crystal  symmetry  case  method  result  lab value
K2MoCl6  Fm-3m  (111) surface, 11.2 Å film  GGA-PBEsol  ⟨d_NN⟩ 2.576 angstrom; separation of the film's two opposite outermost atomic planes 8.364 angstrom; shortest interatomic contact 2.357 angstrom  -
rutile TiO2  P42/mnm  (110) surface, film 13.0 angstroms in thickness  PBE0+D3(BJ)-ATM  electron affinity 4.44 eV  TiO2 (rutile, P42/mnm): electron affinity = 4 eV (single crystal, vacuum-reduced n-type, derived using Au work function 4.9 eV, Au Schottky barrier height)